DFT results

Q: What does PBEsol on r2SCAN geometries give for one impact of a neutral 25 eV Ne atom on clean Mo(110) surface (0° off normal, aimed 0.1 Å from the uppermost Mo, initial line of flight 0.10 Å from top Mo and 1.47 Å from Mo at depth 2.1 Å, T$_{sub}$ = 0 K, at the time step with the largest force on the projectile) (remark: not checked against measurements; one trajectory, not a mean)?
A: The potential energy (relative to the slab at rest and the projectile far away) is 20.27 eV.

Task: estimate the RPBE on r2SCAN geometries result for one impact of a neutral 25 eV Ar atom on clean Al(100) surface (0° off normal, aimed 0.1 Å from the uppermost Al, initial line of flight 0.10 Å from top Al and 1.90 Å from Al at depth 2.1 Å, T$_{sub}$ = 0 K, at the time step with the largest force on the projectile) (remark: not checked against measurements; one trajectory, not a mean).
Answer: potential energy (relative to the slab at rest and the projectile far away) 11.61 eV

Q: What does r2SCAN+rVV10 on r2SCAN geometries give for one impact of a neutral 25 eV H atom on clean (100) surface of MgO (incident along the normal, aimed at a point 0.1 Å from the highest Mg atom, on a line that passes 0.10 Å from Mg at the top and 0.09 Å from O 2.1 Å below the top, slab at 0 K, at the moment of the greatest force on the projectile) (remark: not checked against measurements; the pseudopotentials make the closest collision's repulsion too high; one trajectory, not a mean)?
A: The potential energy (relative to the slab at rest and the projectile far away) is 23.57 eV.

Task: estimate the PBEsol on r2SCAN geometries result for one impact of a neutral 75 eV Ar atom on clean Si(100)-p(2×2) asymmetric-dimer surface after addition of 13.5 F/nm² (incidence angle 0° from the normal, aiming point displaced 0.1 Å from the centre of the widest gap between the outermost atoms, closest approach of the incident line 1.44 Å to F 0.5 Å down and 0.89 Å to Si 3.5 Å down from the top, substrate temperature 0 K, at the moment of largest force on the projectile) (remark: not checked against measurements; one trajectory, not a mean).
Answer: potential energy (relative to the slab at rest and the projectile far away) 31.95 eV